Calculated properties

ordered SnS$_{0.5}$Se$_{1.5}$ (P$\bar{1}$), neutral point defect V$_{Se}$ (site 2 of 3), 24-atom supercell, elemental reference states by PBE+D3(BJ) → energy of formation 1.39 eV
Ge$_{3}$N$_{4}$, film, in (0001) orientation,, approx. thickness 8 Å, As instead of the outermost N by PBE → electron affinity χ 4.59 eV
TiMoGeSi3 (C2) by PBEsol → density of states within about 0.2 eV of the Fermi energy 0.423 states/eV per atom
α-Ta, point defect Nb$_{Ta}$, site fraction 1/32 by r2SCAN → substitution energy E$_{sub}$ -0.02 eV
SrAg2AlSb (I4mm), (100) surface, 4.4 Å film by PBE → work function φ 3.52 eV
Zn6S5Se (Cm), P substituting for S (site 1 of 5), 1 in 10 by MACE-MPA-0 (machine-learned potential) → substitution energy E$_{sub}$ 1.54 eV
ZnSiN$_{2}$ (P3m1), (11$\bar{2}$0) slab, thickness t = 6.2 Å by HSE06@PBE → calculated direct gap E$_{g}$,dir 2.642 eV
Ce$_{2}$SnSiO$_{8}$ (I$\bar{4}$m2) by PBE (remark: doubtful) → harmonic mean of the directional hole effective masses 3.015 m0
nickeline (NiAs), (11$\bar{2}$0) slab, thickness t = 7.3 Å by revPBE → density of states within about 0.4 eV of the Fermi energy 0.634 states/eV per atom
1T-SnSe$_{2}$, two-dimensional crystal, N = 4 layers by PBE → electron affinity χ 5.06 eV [lab value: SnSe2 (P-3m1): electron affinity 5.18 eV (n-type)]
TiO$_{2}$(B) (C2/m), (001) slab, thickness t = 12.5 Å by r2SCAN → electron affinity χ 4.27 eV [lab value: TiO2 (phase not stated): electron affinity 4.2 eV (approximate, solar cell photoanode)]
ordered InSe$_{0.5}$S$_{0.5}$ (Pmn2$_{1}$), (100) slab, thickness t = 8.2 Å by PBE0@PBE → valence band maximum below the vacuum level 6.74 eV
half-Heusler TiPtSn (F-43m), Sc substituting for Ti, 1 in 8 by PBEsol (remark: doubtful) → total spin magnetic moment of the cell 0.347 Bohr magnetons, maximum local spin moment 0.039 Bohr magnetons
VFe, film, in (110) orientation,, approx. thickness 10 Å, Al instead of the outermost V by PBEsol → magnetization M 0.18 μB/atom
ordered In<sub>0.5</sub>Ga<sub>0.5</sub>AlO<sub>3</sub> (No. 8) by PBEsol → a-axis lattice constant 12.44 Å, cell length b 3.083 Å, unit-cell parameter c 5.836 Å, crystal density 5.086 g cm⁻³, mean nearest-neighbor separation 1.828 Å, mean nearest-neighbour (NN) distance of gallium for a coordination number of 6 2.031 Å
LiBiHf$_{2}$O$_{6}$ (R3) by SevenNet-l3i5 (machine-learned potential) → B$_{0}$ 103 GPa
C (Fd-3m), (110) surface, 7.5 Å film, hydrogen-capped by HSE06@PBE → valence band maximum below the vacuum level 3.77 eV
Ga$_{2}$AlP$_{3}$ (P3m1), (11$\bar{2}$0) slab, thickness t = 5.7 Å by LDA → valence band maximum below the vacuum level 5.66 eV
spinel ZnIn$_{2}$O$_{4}$, neutral point defect V$_{In}$, 28-atom supercell by HSEsol → calculated maximum bandgap in the neighbourhood of the Fermi energy 0.744 eV, calculated energy gap between occupied and unoccupied states 0.000 eV, total spin magnetic moment of the cell 3 Bohr magnetons, maximum local spin moment 0.437 Bohr magnetons
Li$_{3}$Sb (Immm) by WC → calculated band gap E$_{g}$ 0.75 eV [lab value: Li3Sb (hexagonal, P63/mmc): band gap 1.0 eV (n-type photocathode)]
GaAlBAs3 (P3m1), neutral Al-on-Ga antisite, 24-atom cell by HSEsol → calculated maximum bandgap in the neighbourhood of the Fermi energy 1.075 eV, calculated energy gap between occupied and unoccupied states 1.075 eV
double perovskite Ba$_{2}$MgWO$_{6}$ by HSE06@PBE → calculated band gap E$_{g}$ 4.62 eV
HfTaN2 (P-6m2) by PBE → E$_{f}$ -1.38 eV per atom
SnSi4Ge5 (Imm2) by PBE → E$_{f}$ 0.05 eV per atom
ordered In$_{0.6}$Al$_{0.4}$P (R3m), (11$\bar{2}$0) slab, thickness t = 6.1 Å by PBE → valence band maximum below the vacuum level 5.44 eV
Hg$_{2}$SiO$_{4}$ (Fddd), neutral point defect V$_{O}$, 28-atom supercell, elemental reference states by r2SCAN (remark: doubtful: it includes the strain energy of another functional's geometry) → energy of formation 3.47 eV
ordered W$_{0.5}$Mo$_{0.5}$Si$_{2}$ (C2/m), (100) slab, thickness t = 15.6 Å by PBEsol → mean nearest-neighbor separation 2.558 Å, distance between the top and bottom atomic planes of the slab 14.14 Å, minimum interatomic distance 2.508 Å
HfTiGe$_{2}$Si$_{2}$ (C2) by PBE → minimum interatomic distance 2.624 Å
fluorite-type NbH$_{2}$, neutral point defect V$_{Nb}$, 24-atom supercell by LDA → density of states within about 0.4 eV of the Fermi energy 0.397 states/eV per atom
SrCl$_{2}$ (Pnnm), (100) slab, thickness t = 13.2 Å by PBEsol → surface energy σ 0.26 J/m^2
In$_{3}$GaTeSe$_{3}$ (Cm) by PBE+D3(BJ) → electron effective mass 0.06 m0
TaWMo (I4mm), neutral Mo-on-W antisite, 27-atom cell, from the pure elements by rSCAN (remark: doubtful: it includes the strain energy of another functional's geometry) → energy of formation -0.09 eV